First-principles data

| compound | system | theory | remark | result |
|---|---|---|---|---|
| the reaction CH3CNCH* → CH2CNCH* + H* on Ir(111) | - | r2SCAN+rVV10//rev-vdW-DF2 | the same calculation in rev-vdW-DF2 missed its lab check | forward barrier E_a,fwd, referenced to the adsorbed reactant 0.54 eV |
| In(NMe2)3 adsorbed on bare wurtzite ZnO(10-10) | adsorbed without dissociation, 0.54/nm² | rev-vdW-DF2//r2SCAN+rVV10 | not checked against measurements; counts from the monomer, though the vapour can be largely dimers | energy of adsorption, negative when adsorption is favorable -3.86 eV |
| non-crystalline Ga-Zn oxide of metal composition Ga:Zn = 1:2 | Ga atom (bonded to 4 O; 3.44 Å from the defect) at an O vacancy holding one H (charge -1; as H on metal; the missing O was bonded to 2 Ga and 2 Zn; nearest metals Ga at 1.8 Å, Zn at 2.6 Å, Zn at 2.8 Å, Zn at 3.3 Å and Zn at 3.4 Å) | LAK on r2SCAN geometries | such values missed their lab check; a learned potential made the glass; metals trap two of the electrons, and in HSE06 such forms are almost never as stable as charge +1; includes a lasting rearrangement of the glass | NQCC C_Q for Ga-71 28.5 MHz |
| amorphous indium gallium zinc oxide with an atomic ratio of In:Ga:Zn = 1:1:4 | Ga atom (bonded to 4 O at 1.81 to 1.87 Å), defect-free, melt-quenched sample 1 | r2SCAN with semicore states | such values missed their lab check; a learned potential made the glass; the sign means little, as η is near 1 | NQCC C_Q for Ga-71 13.8 MHz |
| the gas-phase dissociative electron attachment e⁻ + CH2SH → HSCH + H⁻ | parent molecule: sulfanylmethyl radical | PBE0-D3(BJ)//ωB97X-D3(BJ) | not checked against measurements | thermochemical onset at 0 K 3.28 eV |
| aqueous reaction HF + H16OSi10 (SMILES O[SiH]1[SiH]2[SiH2][SiH]3[SiH2][SiH]([SiH2]2)[SiH2][SiH]1[SiH2]3) → H15FOSi10 (SMILES O[Si]1(F)[SiH]2[SiH2][SiH]3[SiH2][SiH]([SiH2]2)[SiH2][SiH]1[SiH2]3) + H2 | solutes in molecular (undissociated) form, 1 M in pure water, implicit solvation only | LC-ωPBE-D3(BJ)/SMD//B3LYP-D4 | checked against only a few measurements; the continuum hydrates HF too weakly | reaction Gibbs energy Δ_rG at 25 °C -101.0 kJ mol⁻¹ |
| amorphous Al2O3 surface with an OH density of 7.2 nm⁻² | reaction O-H* + Mo(MeCp)(CO)2(NO) → O-Mo(CO)2(NO)* + MeCpH (Mo(MeCp)(CO)2(NO) = dicarbonyl(methylcyclopentadienyl)(nitrosyl)molybdenum) at a full inhibitor layer of (dimethylamino)trimethylsilane (bound by SiMe3(NMe2) + H* → SiC3H9* + C2H7N; 2.7 per nm²), less one molecule per cell,, 1.11 nm² periodic slab model | ωB97M-V//r2SCAN+rVV10 | not checked against measurements; one patch of a glass that a learned potential made; the slab has a lower form | ΔE_rxn (separated reactants → adsorbed products) 0.55 eV; ΔE_rxn (separated reactants → separated products) 1.29 eV |
| gaseous cyclo[C(CH2CH3)(SiH3)CHCHCHCH] | N2 bath gas at 100 Pa, reactant at 10 Pa | unimolecular rate theory on r2SCAN-D4//PBE0-D3(BJ) | the same calculation in ωB97M-V missed its lab check on main-group rates; faster routes may be missing | log₁₀ k_uni,tot (s⁻¹), upper bound for one-step decomposition at T = 100 °C -15.3; log₁₀ k_uni,tot (s⁻¹), upper bound for one-step decomposition at T = 200 °C -7.7; log₁₀ k_uni,tot (s⁻¹), upper bound for one-step decomposition at T = 300 °C -2.7; log₁₀ k_uni,tot (s⁻¹), upper bound for one-step decomposition at T = 400 °C 0.8; T at which k_uni,max = 0.01 s⁻¹ (upper bound, all one-step unimolecular decomposition channels) 320 °C |
| isolated neutral Ar–Ba atom pair | lowest-energy state found, with respect to the isolated atoms | scalar-relativistic CCSD(T) | not checked against measurements | interaction energy at a separation of 2.6 Å 0.977 eV; interaction energy at a separation of 2.8 Å 0.537 eV; interaction energy at a separation of 3 Å 0.322 eV; interaction energy at a separation of 3.25 Å 0.195 eV; interaction energy at a separation of 3.5 Å 0.128 eV; interaction energy at a separation of 3.75 Å 0.084 eV |
| AlMe adsorbed on bare Cu(111) | adsorbed without dissociation, 1.14/nm² | r2SCAN+rVV10 | this method missed its lab check | energy of adsorption, negative when adsorption is favorable -3.32 eV |
| binding of HPO4²⁻ to [Sc(H2O)7]³⁺ in water to give [Sc(HPO4)(H2O)5]⁺ and 2 H2O | ligand, in any protonation state: phosphate | r2SCAN-D4/SMD//B3LYP-D4 with no outer waters | the same calculation in ωB97M-V/SMD missed its lab check; the method's mean absolute error on like measurements is 8.8 log units | log K for binding at 25 °C 24.1 |
| clean NiSi(010) slab (Miller indices referred to the Pnma cell with b shortest) | Mo atom (bonded to O and 4 Cl, and to Si and Ni of the surface) of intact adsorbed MoOCl4, adsorption density 0.89 nm⁻² | r2SCAN+rVV10 | the thin slab distorts; the surface is metastable, as it has a lower form; at best metastable, as a reacted form is lower | molybdenum–oxygen bond length 1.84 Å; shortest Mo–Cl bond length 2.31 Å; max. Mo-Cl bond distance 2.65 Å; interatomic distance of the Mo-Si bond (adsorbate to substrate) 2.54 Å; interatomic distance of the Mo-Ni bond (adsorbate to substrate) 2.76 Å; height relative to the topmost heavy atom of the surface before adsorption 2.0 Å |